DFT results

GeSe, 2D sheet, strained -0.5% along both in-plane axes | r2SCAN meta-GGA | energy relative to the unstrained structure: 0.662 meV/atom | mean in-plane 2D stress (positive = tensile): -0.251 N/m
CoAl2O4 (Fd-3m), +3.6% biaxial strain in the (001) plane | PET-OMat-S (machine-learned potential) | energy relative to the unstrained structure: 17.46 meV/atom | avg. in-plane stress (+ = tension): 7.868 GPa
Si3Sb4 (P63/m), -1.5% [1-100] uniaxial strain | PET-OMAD-S (machine-learned potential) | energy relative to the unstrained structure: 0.446 meV/atom | uniaxial stress σ (positive in tension): -0.370 GPa
rutile TiO2 (P42/mnm), +1% biaxial (001) strain at constant perpendicular cell length | GFN1-xTB (tight binding) | energy relative to the unstrained structure: 1.648 meV/atom | avg. in-plane stress (+ = tension): 2.787 GPa
Ti2N2ClBr (Pmm2), under biaxial strain of -0.75% in the (001) plane | DFT-LDA | energy relative to the unstrained structure: 1.550 meV/atom | avg. in-plane stress (+ = tension): -2.040 GPa
LiZr2S4 (C2/m), under biaxial strain of -3.6% in the (100) plane | PET-OMat-S (machine-learned potential) | energy relative to the unstrained structure: 27.41 meV/atom | avg. in-plane stress (+ = tension): -6.177 GPa
KLaSn2O6 (P4/mmm), under biaxial strain of +0.5% in the (110) plane | PET-OMat-S+D3(BJ) (machine-learned potential) | energy relative to the unstrained structure: 0.613 meV/atom | avg. in-plane stress (+ = tension): 1.429 GPa
rock salt NaBr, +2% [001] uniaxial strain | DFT (PBE) | energy relative to the unstrained structure: 0.810 meV/atom | uniaxial stress σ (positive in tension): 0.635 GPa
InAl3O6 (R3), +1.5% biaxial strain in the (10-10) plane | PET-MAD-S 1.6+D3(BJ) (machine-learned potential) | energy relative to the unstrained structure: 5.384 meV/atom | avg. in-plane stress (+ = tension): 6.035 GPa
Mo2S3Te (Imm2), +1.6% strain along the [100] axis, no transverse cell relaxation | PET-MAD-S 1.6+D3(BJ) (machine-learned potential) | energy relative to the unstrained structure: 2.782 meV/atom | uniaxial stress σ (positive in tension): 2.730 GPa
WMo5C6 (Amm2), -1.5% strain along the [001] axis, no transverse cell relaxation | MACE-MPA-0 (machine-learned potential) | energy relative to the unstrained structure: 4.357 meV/atom | uniaxial stress σ (positive in tension): -9.211 GPa
FeAl2F9 (P-3m1), under biaxial strain of -1% in the (0001) plane | PET-OMat-S (machine-learned potential) | energy relative to the unstrained structure: 1.343 meV/atom | avg. in-plane stress (+ = tension): -1.681 GPa